Calculated properties

r²SCAN+rVV10 gives the band of the antisymmetric C-H stretch of CH3 bonded to N (2 modes per cell) at the reacting site before the step SiMe3* → SiMe2* + Me* (earlier: SiMe3(NMe2) dissociates at its bond to NMe2) on bare Ir(111) (1.0 nm² cell) (remark: not checked against measurements) an infrared intensity (per cell, field normal to the surface) of 1.3 km/mol. HSE06 on r²SCAN geometries predicts that an O atom (bonded to 4 In; 3.63 Å from the defect) at an O vacancy holding two H (charge +2; as one H on metal and a hydroxyl; the missing O was bonded to 4 In; nearest metals In at 2.1 Å, In at 2.1 Å, In at 2.4 Å, In at 2.6 Å and In at 3.5 Å) in amorphous In₂O₃ (remark: such values missed their lab check; a learned potential made the glass) has a quadrupole coupling C_Q of ¹⁷O of 4.61 MHz. CCSD(T)//ωB97X-D3(BJ) predicts that gaseous SbPhCl2 (name: dichloro(phenyl)antimony) (remark: not checked against measurements) has a vertical ionization energy of 9.59 eV, an adiabatic ionization energy of 9.03 eV, a vertical electron affinity of 0.35 eV, an adiabatic electron affinity of 1.69 eV and an anion vertical detachment energy of 3.29 eV. DD-r²SCAN predicts that Sb on Zr's site in monoclinic ZrO2 (P21/c) (net spin 1 μB at charge 0 and 0 μB at charge -1) (remark: one charge is never the lowest (negative U); the host also self-traps holes; such barriers missed their lab check, and real ones can be far lower) has a classical capture barrier from the configuration-coordinate curves (hole capture at charge -1) of 1.28 eV and a Marcus capture barrier (hole capture at charge -1) of 0.83 eV. ωB97M-V/SMD//B3LYP-D4 gives the second activated complex formed when an aqueous HF₂⁻ ion cleaves the scandium–oxygen bond of the Sc₂O₃ model compound ScF₂(H₂O)-OSc(OH)₂(H₂O) (3 further explicit waters, etchant at 1 mol/L, a path on which the metal first binds the new group; at this point: Sc-F forms) a Sc-O Wiberg bond order (bond to the leaving group) of 0.43, an intrinsic atomic orbital charge on the central Sc of 1.46 e, an intrinsic atomic orbital charge on the leaving O of -0.84 e and a Sc-F Wiberg bond order (forming bond) of 0.05. RPBE ΔSCF on r²SCAN+rVV10 geometries gives a C atom (in C3H7O; bonded to 3 H and C; one of 2 alike) of the adsorbed product of the step Ti(OiPr)4 → Ti(OiPr)3* + OiPr* on bare (100) face of TiN (θ = 0.86 nm⁻²) (remark: its lab check passed, but had no case like this; not fully relaxed in its magnetic state; the product may have lower forms; a charge-transfer final state, so the main line may lie higher) a core-level C 1s binding energy (from the Fermi level, calibrated to one measured line) of 286.12 eV. PBEsol ΔSCF on r²SCAN+rVV10 geometries gives an N atom (bonded to 2 C, and to Ga of the surface) of intact adsorbed pyridine on β-Ga₂O₃ (010) surface without adsorbates (θ = 0.73 nm⁻²) (remark: not checked against measurements; the surface is metastable, as it has a lower form; less sure, as electrons probably drifted into a level that the hole pulls down) a core-level N 1s binding-energy shift (relative to N bonded to 2 C in gaseous pyridine) of 1.58 eV. r²SCAN on HSE06 geometries gives a complex of Al-site Hf and an Al monovacancy (Hf_Al–V_Al) in alpha-Al₂O₃ (charge 0, spin 1, about C1 symmetry, nucleus: O with 4 Al at 1.85 to 2.10 Å, 5.55 Å from the atom with the most spin) a quadrupole coupling eQVzz/h of ¹⁷O of 3.43 MHz and a net spin on the atom (in its Voronoi cell) of 0.149 electrons. PBEsol on HSE06 geometries gives Sn-site Ag (Ag_Sn) in rutile SnO₂ (charge -1, spin 1, about D2h symmetry, nucleus: O with 2 Sn at 2.02 Å and 1 Ag at 2.12 Å, 2.12 Å from the atom with the most spin, mean of 2 alike) an isotropic ¹⁷O hyperfine coupling a of -47.7 MHz, an axial ¹⁷O hyperfine coupling b (A∥ = a + 2b) of -10.9 MHz, a quadrupole coupling eQVzz/h of ¹⁷O of 7.53 MHz and a net spin on the atom (in its Voronoi cell) of 0.140 electrons. HSE06 on r²SCAN geometries predicts that an O atom (bonded to 1 In, 1 Ga and 1 Zn; 3.33 Å from the defect) at an O vacancy with one H 3.6 Å away (charge -1; as H on metal; the missing O was bonded to 2 In and 1 Zn; the metals nearest to the vacant site are Zn at 1.4 Å, Ga at 1.5 Å, In at 2.4 Å, Zn at 2.9 Å and Zn at 3.5 Å) in amorphous InGaZnO4 (cooled at 3 K/ps) (remark: such values missed their lab check; a learned potential made the glass; metals trap two of the electrons, and in HSE06 such forms are almost never as stable as charge +1) has a quadrupole coupling C_Q of ¹⁷O of 5.44 MHz. r²SCAN ΔSCF on r²SCAN+rVV10 geometries predicts that a Cl atom (bonded to 4 Cu of the surface) of reacted Si2Cl6 (split into Cl5Si2 (on Cu) and Cl (on Cu)) on bare Cu(100) (coverage 0.99 per nm²) (remark: its lab check passed, but had no case like this; other products may be lower) has a core-level Cl 2p3/2 binding energy (from the Fermi level, calibrated to one measured line) of 198.68 eV. r2SCAN predicts that As-site-doped AlAs (F-43m) with 6.8×10²⁰ Ge atoms per cm³ (3.12% of that sublattice) (periodic dopants in the neutral charge state, lattice vectors of the r2SCAN-relaxed undoped host, spin-orbit effects omitted) (remark: the same calculation in HSE06 missed its lab check; the mass is rough, as the band is strongly mixed) has an optical effective mass of the holes of 0.550 m_e and a unscreened plasma energy of 1.31 eV.